Computed values

r²SCAN gives the Co-H pair (Co on Cu's site and interstitial H) in cubic Cu (space group Fm-3m) (108-site supercell, pair separation 1.63 Å, 3 common host neighbors, H coordinated by 3 Cu) a shortest hydrogen-copper distance of 1.64 Å.